cubic RuMg₂H₆ [Fm3̄m], neutral missing Ru atom, 72 atoms per supercell, pure elements as reference by DFT-HSE06 (remark: doubtful: it includes the strain energy of another functional's geometry) -> E_form 8.57 eV
tetragonal AlAu₄Ti₃(100) surface [I4/mmm], 8.8 Å thick film by DFT-PBEsol -> electron work function 4.25 eV